Calculated properties

At the r2SCAN meta-GGA level, neutral gallium on the copper site in 2H-CuGaO2 (P63/mmc) (32-atom host supercell, chemical potentials taken from the elemental phases) shows a formation enthalpy of 0.4 eV.
According to DFT (PBEsol), Co5Ge3 (P63/mcm) has a total magnetic moment per atom of 0.3 Bohr magnetons per atom.
According to DFT (PBEsol), Hf substituting for W in WO3 (Pbcn) (1 in 8) (remark: doubtful: the moment doesn't fit the electron count, so bands are partly filled on this k-mesh) has a net spin magnetisation per cell of 1.333 μB and a maximum spin magnetic moment on a single atom of 0.095 μB.
At the r2SCAN meta-GGA level, a (11-20)-oriented CaGeZn surface (P-6m2) (t_film = 8.4 Å) shows an ionization energy of 3.6 eV.
According to HSE06 hybrid DFT, a (110)-oriented BrClPb surface (Pnma) (t_film = 7.8 Å) has an electron affinity χ of 3.1 eV.
At the HSEsol level, an ultrathin sheet of GaInSe3 (Cmc21) (layer number N = 1) shows an ionization energy of 6.7 eV.
At the DFT (PBEsol) level, a neutral Ni vacancy (next to 4 In and 8 Ni) in TaNi6In (P4/mmm) (32-atom cell) (remark: doubtful: the average over energy may be far from the value at the Fermi level itself, and can even change the other way) shows a D(E) averaged from about 0.4 eV below to about 0.4 eV above E_F of 0.458 states/eV per atom.
According to DFT (PBEsol), the (100) surface of TiRhPtZn (I-4m2) (10.0 Å film) has a D(E) averaged from about 0.2 eV below to about 0.2 eV above E_F of 0.771 states/eV per atom.
According to vdW-DF2, AsBiRu (P21/c) (remark: doubtful: it includes the strain energy of another functional's geometry) has an E_f of 0.1 eV per atom.
According to v2-sregTM, a neutral calcium vacancy in AgCa2Pd3Sb4 (P-4m2) (simulation box of 30 atoms) has a D(E) averaged from about 0.4 eV below to about 0.4 eV above E_F of 0.456 states/eV per atom.
According to HSE06 hybrid DFT, a (110)-oriented Fe5NiPt4 surface (Pmmm) (t_film = 4.3 Å) has a D(E) averaged from about 0.2 eV below to about 0.2 eV above E_F of 0.359 states/eV per atom and a maximum spin magnetic moment on a single atom of 3.690 μB.
According to HSE03, Fe substituting for Co in CoPd3Ni4 (C2/m) (1 in 4) has a maximum spin magnetic moment on a single atom of 3.524 μB.